Calculated properties

## trigonal CuAgIrCo (space group P3m1, No. 156)
DFT (PBE) results
density of states N(E) averaged over approximately E_F ± 0.2 eV: 0.924 states/eV per atom
average v_F: 3.376 10⁵ m/s
near-E_F spin polarization: -36.77 %
largest local magnetic moment (spin contribution): 1.839 Bohr magnetons
isotropically averaged Drude plasma energy: 5.818 eV
ħω_p,ab: 6.337 eV

## hexagonal ReMoS4 (space group P-6m2, No. 187)
WC results
density of states N(E) averaged over approximately E_F ± 0.2 eV: 0.565 states/eV per atom

## trigonal VHf2CN2 (space group P3m1, No. 156)
DFT (PBE) results
density of states N(E) averaged over approximately E_F ± 0.2 eV: 0.393 states/eV per atom
isotropically averaged Drude plasma energy: 4.244 eV
ħω_p,ab: 4.718 eV
free-carrier plasma energy in the c direction: 3.083 eV
ρ × λ (directional average): 12.40 10⁻¹⁶ Ω m²
in-plane ρ_0 × λ (⊥ c): 9.859 10⁻¹⁶ Ω m²

## orthorhombic Co2SiGe (space group Pmc21, No. 26), -1.6% uniaxial strain along [100]
DFT (PBE) results
density of states N(E) averaged over approximately E_F ± 0.2 eV: 0.700 states/eV per atom
E(ε) − E(0): 1.051 meV per atom
σ_uniaxial (tensile > 0): -1.611 GPa

## tetragonal Ni2PrB2C (space group I4/mmm, No. 139), +2.4% biaxial strain in the (110) plane, other dimensions held
DFT (PBEsol) results
remark: doubtful: the cells may be in different spin or electronic states, so their differences needn't come from the stated change
density of states N(E) averaged over approximately E_F ± 0.2 eV: 1.614 states/eV per atom
near-E_F spin polarization: 70.87 %
largest local magnetic moment (spin contribution): 1.774 Bohr magnetons
E(ε) − E(0): 14.51 meV per atom

## rhombohedral IrPd (space group R-3m, No. 166), +2.4% biaxial strain in the (0001) plane
DFT (r2SCAN) results
remark: doubtful: the average over energy may be far from the value at the Fermi level itself, and can even change the other way
density of states N(E) averaged over approximately E_F ± 0.2 eV: 1.159 states/eV per atom

## tetragonal CuRuTi2 (space group P4mm, No. 99)
DFT (LDA) results
density of states N(E) averaged over approximately E_F ± 0.2 eV: 0.920 states/eV per atom
average v_F: 2.781 10⁵ m/s

## monoclinic Sn2Ag3Ni3 (space group Pm, No. 6)
revPBE results
density of states N(E) averaged over approximately E_F ± 0.2 eV: 0.473 states/eV per atom

## trigonal GaGe2SbTe5 (space group P3m1, No. 156)
MS2 results
density of states N(E) averaged over approximately E_F ± 0.2 eV: 0.274 states/eV per atom

## monoclinic PbAg2GeS4 (space group C2/m, No. 12)
DFT (PBE) results
density of states N(E) averaged over approximately E_F ± 0.2 eV: 0.317 states/eV per atom

## hexagonal Zn2Ca (space group P6/mmm, No. 191)
PBE+D3(BJ) results
density of states N(E) averaged over approximately E_F ± 0.2 eV: 0.673 states/eV per atom
average v_F: 6.094 10⁵ m/s

## tetragonal AlCuPt (space group I4mm, No. 107), at 9 GPa
DFT (r2SCAN) results
density of states N(E) averaged over approximately E_F ± 0.2 eV: 0.326 states/eV per atom
average v_F: 8.869 10⁵ m/s

## cubic AuNi3 (space group Fm-3m, No. 225)
DFT (PBE) results
density of states N(E) averaged over approximately E_F ± 0.2 eV: 1.455 states/eV per atom
average v_F: 2.128 10⁵ m/s
near-E_F spin polarization: -69.41 %
largest local magnetic moment (spin contribution): 0.612 Bohr magnetons

## rhombohedral Nb3HfN4 (space group R-3m, No. 166), at 2 GPa
vdW-DF-cx results
density of states N(E) averaged over approximately E_F ± 0.2 eV: 0.392 states/eV per atom

## rock-salt HfN
TPSS results
density of states N(E) averaged over approximately E_F ± 0.2 eV: 0.299 states/eV per atom
average v_F: 11.06 10⁵ m/s

## NiSi2 (space group Fm-3m), +1.5% biaxial strain in the (001) plane
DFT (PBEsol) results
density of states N(E) averaged over approximately E_F ± 0.2 eV: 0.296 states/eV per atom
average v_F: 6.597 10⁵ m/s
E(ε) − E(0): 2.096 meV per atom
average in-plane stress (tensile positive): 1.833 GPa

## tetragonal SbAlP2 (space group P-4m2, No. 115), on the lattice of GaAlP2
DFT (PBE) results
density of states N(E) averaged over approximately E_F ± 0.2 eV: 0.464 states/eV per atom
average v_F: 5.603 10⁵ m/s

## NiSi (space group Fm-3m)
DFT (LDA) results
density of states N(E) averaged over approximately E_F ± 0.2 eV: 0.613 states/eV per atom
average v_F: 7.711 10⁵ m/s

## hexagonal CuCo (space group P-6m2, No. 187)
DFT (PBEsol) results
density of states N(E) averaged over approximately E_F ± 0.2 eV: 1.052 states/eV per atom
average v_F: 3.036 10⁵ m/s
near-E_F spin polarization: -66.78 %
largest local magnetic moment (spin contribution): 1.532 Bohr magnetons

## Zr2NS (space group P4/mmm)
DFT (PBE) results
density of states N(E) averaged over approximately E_F ± 0.2 eV: 0.546 states/eV per atom
average v_F: 7.797 10⁵ m/s

## orthorhombic Zr3Hf2SiCN3 (space group Imm2, No. 44)
DFT (PBEsol) results
density of states N(E) averaged over approximately E_F ± 0.2 eV: 0.311 states/eV per atom

## hexagonal MnBaS3 (space group P63/mmc, No. 194), no spin
DFT (r2SCAN) results
density of states N(E) averaged over approximately E_F ± 0.2 eV: 0.951 states/eV per atom

## cubic InPd3 (space group Pm-3m, No. 221)
revPBE results
density of states N(E) averaged over approximately E_F ± 0.2 eV: 0.772 states/eV per atom
average v_F: 3.451 10⁵ m/s
total energy with respect to the I4/mmm structure (form 1): 29.83 meV per atom

## tetragonal TaBaPO2 (space group P4/mmm, No. 123)
TPSS results
density of states N(E) averaged over approximately E_F ± 0.2 eV: 0.181 states/eV per atom

## orthorhombic VNBr (space group Cmmm, No. 65), on the lattice of NbNBr
DFT (PBE) results
density of states N(E) averaged over approximately E_F ± 0.2 eV: 0.463 states/eV per atom
near-E_F spin polarization: 66.30 %
largest local magnetic moment (spin contribution): 1.277 Bohr magnetons

## fluorite PrO2, at 8 GPa
PBEsol+U results
density of states N(E) averaged over approximately E_F ± 0.2 eV: 1.132 states/eV per atom
average v_F: 1.323 10⁵ m/s
near-E_F spin polarization: 100 %
largest local magnetic moment (spin contribution): 1.445 Bohr magnetons
measured: PrO2 (Fm-3m) at ambient pressure: ordered moment 0.6 μB (for Pr, low temperature, approximate value)

## trigonal Al3N2Sb (space group P3m1, No. 156)
LAK results
density of states N(E) averaged over approximately E_F ± 0.2 eV: 0.154 states/eV per atom

## NiAuSn6Bi2 (space group C2)
DFT (PBE) results
density of states N(E) averaged over approximately E_F ± 0.2 eV: 0.454 states/eV per atom

## orthorhombic NiPtFe2 (space group Pmmm, No. 47)
DFT (LDA) results
density of states N(E) averaged over approximately E_F ± 0.2 eV: 0.794 states/eV per atom
average v_F: 3.256 10⁵ m/s
near-E_F spin polarization: -15.74 %
largest local magnetic moment (spin contribution): 2.534 Bohr magnetons

## trigonal ReMoS3Te (space group P3m1, No. 156), at 1 GPa
PBE+D3(BJ) results
density of states N(E) averaged over approximately E_F ± 0.2 eV: 0.479 states/eV per atom
near-E_F spin polarization: 7.93 %
largest local magnetic moment (spin contribution): 0.309 Bohr magnetons

## cubic GaIn3P4 (space group I-43m, No. 217)
DFT (LDA) results
density of states N(E) averaged over approximately E_F ± 0.2 eV: 0.373 states/eV per atom

## Heusler AlPt2Mn (space group Fm-3m, No. 225), on the lattice of MnAu2Al
DFT (PBE) results
density of states N(E) averaged over approximately E_F ± 0.2 eV: 0.482 states/eV per atom
average v_F: 7.048 10⁵ m/s
near-E_F spin polarization: -15.36 %
largest local magnetic moment (spin contribution): 3.879 Bohr magnetons